Simulation summary

Compound	Symmetry	Theory	Remark	ΔH_f [eV atom⁻¹]
cubic ScFe4Au	F-43m, #216	r2SCAN	-	-0.13
tetragonal Y2CuAl	P4/mmm, #123	PET-OMAD-S (machine-learned potential)	-	-0.33
orthorhombic Hf2Ti2CN3	Pmmm, #47	OFR2	doubtful: it includes the strain energy of another functional's geometry	-1.77
orthorhombic PbSiO4	P2221, #17	PBEsol	-	-1.65
tetragonal BaMg2In2	I4/mmm, #139	LDA	doubtful: it includes the strain energy of another functional's geometry	-0.36
ScPd2Mg2	P-3m1	HSE06	-	-0.73
tetragonal La6Zn4AlSi	I4/mmm, #139	r2SCAN	-	-0.37
orthorhombic WTaGe2Si2	Amm2, #38	HSE06	doubtful: it includes the strain energy of another functional's geometry	-0.22